Computed values

Compound & System & Functional & Remark & Result \\
\hline
O vacancy near the interface of HfO2/SiO2 on Si(001) (model 2) & 0.8 Å into the amorphous SiO2 from interface 1, the upper (001) face of Si against SiO2 & r2SCAN & one site in one model; one charge is only metastable; the same calculation in HSE06 missed its lab check & thermodynamic charge-state transition energy (+2/0) from the top of the silicon valence band -1.61 eV \\
P_Si–H near the SiO$_2$-on-Si(001) interface, model 3 & 0.3 Å into the Si from interface 1 & HSE06 & one site in one model; one charge is only metastable; the passivant doesn't stay bonded at the defect; this method missed its lab check & thermodynamic charge-state transition energy (+2/+1) from the top of the silicon valence band -0.23 eV; thermodynamic charge-state transition energy (+2/0) from the top of the silicon valence band -0.48 eV; thermodynamic charge-state transition energy (+1/0) from the top of the silicon valence band -0.73 eV \\